Computed values

rhombohedral Li₄Au₂InSn (R3m, No. 160); r2SCAN meta-GGA; width of the clear window above the lowest plasmon: 0.00 eV; width of the hyperbolic range of photon energy: 0.00 eV; chroma C*: 59; lightness L*: 89; redness a*: -10; yellowness b*: 58
NbWO4F2 (P4/mmm); r2SCAN meta-GGA; width of the clear window above the lowest plasmon: 1.04 eV; width of the hyperbolic range of photon energy: 0.57 eV; chroma C*: 32; lightness L*: 20; redness a*: 13; yellowness b*: -29
tetragonal KSr₃Ta₄O₁₂ (P4/mmm, No. 123); r2SCAN meta-GGA; width of the clear window above the lowest plasmon: 3.05 eV; width of the hyperbolic range of photon energy: 0.00 eV; chroma C*: 90; lightness L*: 61; redness a*: 52; yellowness b*: 73
rhombohedral Sr₃Sc₄O₈ (R3̄m, No. 166); r2SCAN meta-GGA; width of the clear window above the lowest plasmon: 3.22 eV; width of the hyperbolic range of photon energy: 0.00 eV; chroma C*: 58; lightness L*: 31; redness a*: 54; yellowness b*: 20
orthorhombic BaCaNb₂O₆ (Pmn2₁, No. 31); r2SCAN meta-GGA; width of the clear window above the lowest plasmon: 2.69 eV; width of the hyperbolic range of photon energy: 0.00 eV; chroma C*: 66; lightness L*: 41; redness a*: 61; yellowness b*: 25
cubic In₂GaO₄ (Fd3̄m, No. 227); r2SCAN+rVV10; width of the clear window above the lowest plasmon: 0.00 eV; width of the hyperbolic range of photon energy: 0.00 eV; chroma C*: 21; lightness L*: 35; redness a*: 9; yellowness b*: 19
orthorhombic LiMgPdAgSb₂ (Pmm2, No. 25); r2SCAN+rVV10; width of the clear window above the lowest plasmon: 0.00 eV; width of the hyperbolic range of photon energy: 0.00 eV; chroma C*: 52; lightness L*: 60; redness a*: 51; yellowness b*: 12
orthorhombic LiCuSi (Pnma, No. 62); r2SCAN meta-GGA; width of the clear window above the lowest plasmon: 0.00 eV; width of the hyperbolic range of photon energy: 0.00 eV; chroma C*: 2; lightness L*: 87; redness a*: 0.00; yellowness b*: 2
rhombohedral Li₁₇Mg₅Pd₇Ge₇Te₄ (R3m, No. 160); r2SCAN+rVV10; width of the clear window above the lowest plasmon: 0.00 eV; width of the hyperbolic range of photon energy: 0.07 eV; chroma C*: 25; lightness L*: 45; redness a*: 15; yellowness b*: -20
orthorhombic MoO₂F (Imma, No. 74); r2SCAN meta-GGA; width of the clear window above the lowest plasmon: 0.81 eV; width of the hyperbolic range of photon energy: 0.57 eV; chroma C*: 61; lightness L*: 75; redness a*: 7; yellowness b*: 60
orthorhombic RbBa₃O₂ (Cmcm, No. 63); r2SCAN meta-GGA; width of the clear window above the lowest plasmon: 1.72 eV; width of the hyperbolic range of photon energy: 0.00 eV; chroma C*: 81; lightness L*: 61; redness a*: 14; yellowness b*: 80
orthorhombic BaN₄ (Pnma, No. 62); r2SCAN meta-GGA; width of the clear window above the lowest plasmon: 7.35 eV; width of the hyperbolic range of photon energy: 0.18 eV; chroma C*: 23; lightness L*: 81; redness a*: -9; yellowness b*: 21
cubic Li₁₆Cu₅Al₁₁ (I4̄3m, No. 217); r2SCAN meta-GGA; width of the clear window above the lowest plasmon: 0.00 eV; width of the hyperbolic range of photon energy: 0.00 eV; chroma C*: 33; lightness L*: 64; redness a*: 28; yellowness b*: -17
orthorhombic Sc₃S₄ (Cmmm, No. 65); r2SCAN meta-GGA; width of the clear window above the lowest plasmon: 1.24 eV; width of the hyperbolic range of photon energy: 0.11 eV; chroma C*: 18; lightness L*: 48; redness a*: -3; yellowness b*: -18
tetragonal BaCuSbH (P4/nmm, No. 129); r2SCAN+rVV10; width of the clear window above the lowest plasmon: 0.33 eV; width of the hyperbolic range of photon energy: 0.23 eV; chroma C*: 8; lightness L*: 60; redness a*: 2; yellowness b*: -8